Computed values

According to HSE03, the (100) facet of Mn5Co (Cmmm, no. 65) (slab thickness = 3.5 Å) has a work function of 3.43 eV.
According to r²SCAN, the (11-20) surface of ScMoO2 (R-3m) (9.1 Å film) (remark: doubtful: a missing or small moment may come from starting with too little spin, or none) has a work function of 2.52 eV.
At the mBEEF level, the (110) facet of Ti2TaSn (P4/mmm, no. 123) (slab thickness = 7.2 Å) shows a work function of 4.51 eV.
At the r²SCAN level, the (11-20) facet of Ni2SnSb (P-6m2, no. 187) (slab thickness = 5.9 Å) shows a work function of 4.55 eV.
According to GGA-PBEsol, a slab cut parallel to the (10-10) plane of YNb2B6 (thickness ≈ 14 Å, indexed as {11-20} in the underlying hexagonal cell, V substituted for the outermost Nb) has a work function of 5.49 eV.
According to r²SCAN, a (100) film of ZrTiAs (about 8 Å thick) has a work function of 3.71 eV.
At the GGA-PBEsol level, the (010) facet of Ag7Cu2 (P-1, no. 2) (slab thickness = 9.6 Å) shows a work function of 4.23 eV.
At the GGA-PBEsol level, the (110) facet of MoCu5 (P4/mmm, no. 123) (slab thickness = 5.4 Å) shows a work function of 4.59 eV.
According to r²SCAN, the (110) facet of Y5GaAl4 (P4/mmm, no. 123) (slab thickness = 7.5 Å) has a work function of 3.69 eV.
At the r²SCAN level, the (100) facet of ScNiC2 (P4/nmm, no. 129) (slab thickness = 5.0 Å) shows a work function of 3.77 eV.
According to PBEsol+SOC, the (101) facet of PrZnSbO (P4/nmm, no. 129) (slab thickness = 3.7 Å) has a work function of 3.43 eV.
According to WC, a (110) film of SrTl (about 8 Å thick, with Mg for the outermost Sr) has a work function of 3.73 eV.